{"compound": "NiCdCl₄", "system": "2D form", "method": "r2SCAN+rVV10", "magnetic moment [μB/atom]": 0.33}
{"compound": "CrFeGa2", "space_group": "P4/mmm", "method": "WC", "magnetic moment [μB/atom]": 0.00}
{"compound": "VMoSe₄", "space_group": "P-6m2, no. 187", "method": "rev-vdW-DF2", "magnetic moment [μB/atom]": 0.14}
{"compound": "CuNiCo₂", "space_group": "Imm2, no. 44", "system": "+3.6% shear strain between [100] and [010]", "method": "vdW-DF-cx", "magnetic moment [μB/atom]": 0.94}
{"compound": "Pd2Ni5", "space_group": "C2/m", "system": "spins ferromagnetic", "method": "AM05", "magnetic moment [μB/atom]": 0.57}
{"compound": "In₆Mn₃La", "space_group": "P2₁/m, no. 11", "method": "DFT-PBE", "magnetic moment [μB/atom]": 0.00}
{"compound": "zincblende CrSb", "method": "MS2", "magnetic moment [μB/atom]": 1.50}
{"compound": "Sn₃VS₈", "space_group": "P2/m, no. 10", "system": "+1.5% uniaxial strain along [100], other dimensions held", "method": "DFT (LDA)", "magnetic moment [μB/atom]": 0.06}
{"compound": "Ni₄Co₂RuMn", "space_group": "Pmm2, no. 25", "method": "DFT-PBEsol", "remark": "doubtful", "magnetic moment [μB/atom]": 0.84}
{"compound": "VMoS₃Se", "space_group": "P3m1, no. 156", "system": "-3.6% biaxial strain in the (0001) plane, other dimensions held", "method": "PBE+D3(BJ)", "magnetic moment [μB/atom]": 0.09}
{"compound": "MnCsI₃", "space_group": "P6₃/mmc, no. 194", "method": "DFT-HSE06", "magnetic moment [μB/atom]": 0.00}
{"compound": "Fe₁₇Sc₂C₃", "space_group": "R-3m, no. 166", "method": "DFT-r2SCAN", "magnetic moment [μB/atom]": 1.75}